{"formula": "amorphous indium-gallium oxide (3:1 In:Ga)", "case": "In atom (bonded to 5 O; 3.28 Å from the defect) at an O vacancy holding one H (charge +1; as H on metal; the missing O was bonded to 4 In; nearest metals In at 2.0 Å, In at 2.2 Å, In at 2.4 Å, In at 2.6 Å and In at 3.3 Å)", "xc": "LAK on r²SCAN geometries", "remark": "such values missed their lab check, which had only other elements; a learned potential made the glass", "¹¹⁵In C_Q [MHz]": -289}
{"formula": "amorphous indium-zinc oxide (1:3 In:Zn)", "case": "In atom (with a share of the trapped electrons; neighbours O at 2.20, 2.28, 2.29 and 2.31 Å; nearest metal Zn at 2.73 Å; 1.7 Å from the defect) at an O vacancy with one H 3.4 Å away (charge -1; as H on metal; the missing O was bonded to 3 In and 1 Zn; the metals nearest to the vacant site are In at 1.7 Å, Zn at 2.0 Å, Zn at 2.2 Å, Zn at 2.7 Å and Zn at 3.0 Å)", "xc": "HSE06 on r²SCAN geometries", "remark": "such values missed their lab check, which had only other elements; a learned potential made the glass; it may ionize in a larger cell; metals trap two of the electrons, and in HSE06 such forms are almost never as stable as charge +1", "¹¹⁵In C_Q [MHz]": -219, "electric field gradient asymmetry parameter": 0.53}
{"formula": "amorphous In-Ga-Zn-O (In:Ga:Zn = 2:1:1)", "case": "In atom (neighbours O at 2.07, 2.11, 2.11, 2.18 and 2.31 Å; nearest metal In at 3.27 Å; 2.18 Å from the defect) at an O vacancy (charge +2; the missing O was bonded to 3 In and 1 Zn; nearest metals In at 2.2 Å, In at 2.4 Å, In at 2.4 Å, Zn at 2.9 Å and Ga at 3.5 Å)", "xc": "r²SCAN", "remark": "such values missed their lab check, which had only other elements; a learned potential made the glass; includes a lasting rearrangement of the glass", "¹¹⁵In C_Q [MHz]": -271, "electric field gradient asymmetry parameter": 0.75}
{"formula": "amorphous indium-zinc oxide (1:2 In:Zn)", "case": "In atom (bonded to 5 O; 3.28 Å from the defect) at an O vacancy (charge 0; the missing O was bonded to 5 Zn; nearest metals Zn at 1.7 Å, Zn at 1.8 Å, Zn at 2.0 Å, Zn at 2.1 Å and Zn at 2.5 Å)", "xc": "r²SCAN", "remark": "such values missed their lab check, which had only other elements; a learned potential made the glass; it may ionize in a larger cell", "¹¹⁵In C_Q [MHz]": -179, "electric field gradient asymmetry parameter": 0.79}
{"formula": "amorphous indium-zinc oxide (5:1 In:Zn)", "case": "In atom (bonded to 4 O and 1 H; to 5 O without the defect; 2.37 Å from the defect) at an O vacancy with one H 2.1 Å away (charge -1; as H on metal; the missing O was bonded to 3 In; the metals nearest to the vacant site are In at 1.7 Å, In at 1.8 Å, In at 2.2 Å, In at 3.6 Å and In at 3.9 Å)", "xc": "r²SCAN", "remark": "such values missed their lab check, which had only other elements; a learned potential made the glass; the structure isn't a minimum in HSE06; metals trap two of the electrons, and in HSE06 such forms are almost never as stable as charge +1", "¹¹⁵In C_Q [MHz]": -343, "electric field gradient asymmetry parameter": 0.22}
{"formula": "amorphous phase of InGaZnO₄ (270 K/ps quench)", "case": "In atom (bonded to 6 O; 3.58 Å from the defect) at an O vacancy with one H 3.0 Å away (charge -1; as H on metal; the missing O was bonded to 1 In, 1 Ga and 1 Zn; the metals nearest to the vacant site are Zn at 1.6 Å, In at 2.0 Å, Ga at 2.5 Å, Zn at 3.1 Å and Zn at 3.5 Å)", "xc": "LAK on r²SCAN geometries", "remark": "such values missed their lab check, which had only other elements; a learned potential made the glass; it may ionize in a larger cell; metals trap two of the electrons, and in HSE06 such forms are almost never as stable as charge +1; includes a lasting rearrangement of the glass", "¹¹⁵In C_Q [MHz]": 310}
{"formula": "amorphous In-Ga oxide (In:Ga = 1:2)", "case": "In atom (bonded to 6 O and 1 H; to 6 O without the defect; 1.97 Å from the defect) at interstitial H (charge -1; as H on metal; nearest metals In at 1.8 Å, In at 2.0 Å, Ga at 2.7 Å, Ga at 2.9 Å and Ga at 3.0 Å)", "xc": "r²SCAN", "remark": "such values missed their lab check, which had only other elements; a learned potential made the glass; usually not the lowest form at this charge", "¹¹⁵In C_Q [MHz]": 139, "electric field gradient asymmetry parameter": 0.25}
{"formula": "amorphous In-Ga-Zn-O (In:Ga:Zn = 3:1:2)", "case": "In atom (bonded to 6 O; 3.79 Å from the defect) at interstitial H (charge -1; as H on metal; nearest metals Zn at 1.7 Å, In at 1.8 Å, In at 2.8 Å, In at 2.8 Å and Ga at 3.4 Å)", "xc": "r²SCAN", "remark": "such values missed their lab check, which had only other elements; a learned potential made the glass; usually not the lowest form at this charge", "¹¹⁵In C_Q [MHz]": 211, "electric field gradient asymmetry parameter": 0.33}
{"formula": "amorphous In₂O₃", "case": "In atom (neighbours O at 2.09, 2.23, 2.24, 2.34 and 2.58 Å; H at 1.83 Å; nearest metal In at 3.19 Å; 1.83 Å from the defect) at an O vacancy with one H 3.3 Å away (charge -1; as H on metal; the missing O was bonded to 3 In; the metals nearest to the vacant site are In at 1.4 Å, In at 1.9 Å, In at 2.3 Å, In at 3.1 Å and In at 3.8 Å)", "xc": "LAK on r²SCAN geometries", "remark": "such values missed their lab check, which had only other elements; a learned potential made the glass; metals trap two of the electrons, and in HSE06 such forms are almost never as stable as charge +1; the sign means little, as η is near 1", "¹¹⁵In C_Q [MHz]": 319, "electric field gradient asymmetry parameter": 0.90}
{"formula": "amorphous In-Ga-Zn-O (In:Ga:Zn = 1:1:4)", "case": "In atom (bonded to 5 O; to 6 O without the defect; 2.44 Å from the defect) at an O vacancy (charge +2; the missing O was bonded to 1 In and 3 Zn; nearest metals Zn at 1.8 Å, Zn at 2.0 Å, Zn at 2.2 Å, In at 2.4 Å and Ga at 3.5 Å)", "xc": "LAK on r²SCAN geometries", "remark": "such values missed their lab check, which had only other elements; a learned potential made the glass", "¹¹⁵In C_Q [MHz]": -245}
{"formula": "amorphous In-Ga-Zn-O (In:Ga:Zn = 4:1:1)", "case": "In atom (bonded to 5 O; 2.87 Å from the defect) at an O vacancy holding two H (charge +2; as one H on metal and a hydroxyl; the missing O was bonded to 4 In; nearest metals In at 2.1 Å, In at 2.3 Å, In at 2.5 Å, In at 2.6 Å and Ga at 3.3 Å)", "xc": "LAK on r²SCAN geometries", "remark": "such values missed their lab check, which had only other elements; a learned potential made the glass", "¹¹⁵In C_Q [MHz]": -254}
{"formula": "amorphous In-Ga oxide (In:Ga = 2:1)", "case": "In atom (bonded to 5 O at 2.09 to 2.22 Å), defect-free, quenched sample 4", "xc": "HSE06 on r²SCAN geometries", "remark": "such values missed their lab check, which had only other elements; a learned potential made the glass", "¹¹⁵In C_Q [MHz]": 137}
{"formula": "amorphous indium-zinc oxide (2:1 In:Zn)", "case": "In atom (bonded to 6 O; 3.48 Å from the defect) at an O vacancy holding one H (charge +1; as H on metal; the missing O was bonded to 1 In and 2 Zn; nearest metals Zn at 1.9 Å, In at 1.9 Å, Zn at 2.4 Å, In at 3.4 Å and In at 3.5 Å)", "xc": "r²SCAN", "remark": "such values missed their lab check, which had only other elements; a learned potential made the glass", "¹¹⁵In C_Q [MHz]": -137, "electric field gradient asymmetry parameter": 0.03}
{"formula": "amorphous In-Ga-Zn oxide (In:Ga:Zn = 3:1:1)", "case": "In atom (bonded to 6 O; to 5 O without the defect; 2.68 Å from the defect) at interstitial H (charge -1; as a hydroxyl; nearest metals Zn at 2.4 Å, In at 2.6 Å, Ga at 2.6 Å, In at 2.7 Å and In at 2.9 Å)", "xc": "HSE06 on r²SCAN geometries", "remark": "such values missed their lab check, which had only other elements; a learned potential made the glass; metals trap two of the electrons, and in HSE06 such forms are almost never as stable as charge +1; includes a lasting rearrangement of the glass; the sign means little, as η is near 1", "¹¹⁵In C_Q [MHz]": -139}
{"formula": "amorphous In-Ga-Zn-O (In:Ga:Zn = 10:1:1)", "case": "In atom (bonded to 5 O and 1 H; to 5 O without the defect; 2.12 Å from the defect) at interstitial H (charge -1; as H on metal; nearest metals In at 1.9 Å, In at 2.1 Å, Ga at 2.3 Å, Ga at 2.6 Å and In at 2.8 Å)", "xc": "r²SCAN", "remark": "such values missed their lab check, which had only other elements; a learned potential made the glass; usually not the lowest form at this charge", "¹¹⁵In C_Q [MHz]": -210, "electric field gradient asymmetry parameter": 0.60}
{"formula": "amorphous In-Ga-Zn-O (In:Ga:Zn = 2:3:1)", "case": "In atom (with a share of the trapped electrons; neighbours O at 2.12, 2.19, 2.23 and 2.45 Å; nearest metal In at 2.75 Å; 2.91 Å from the defect) at interstitial H (charge -1; as a hydroxyl; nearest metals Ga at 2.5 Å, In at 2.7 Å, Ga at 2.9 Å, In at 2.9 Å and Ga at 3.1 Å)", "xc": "r²SCAN", "remark": "such values missed their lab check, which had only other elements; a learned potential made the glass; metals trap two of the electrons, and in HSE06 such forms are almost never as stable as charge +1", "¹¹⁵In C_Q [MHz]": -392, "electric field gradient asymmetry parameter": 0.45}